Computed values

- Cu1 Mn1 Na1 Se2 (Cm, no. 8): r2SCAN shortest distance from Cu to its first shell of neighbours 2.484 Å, longest distance from Cu to its first shell of neighbours 2.922 Å
- Cu2 Ge1 S1 Te3 Zn1 (Cm, no. 8): r2SCAN shortest distance from Cu to its first shell of neighbours 2.271 Å, longest distance from Cu to its first shell of neighbours 2.584 Å
- AgCu2Al (Pm): r2SCAN shortest distance from Cu to its first shell of neighbours 2.531 Å, longest distance from Cu to its first shell of neighbours 2.782 Å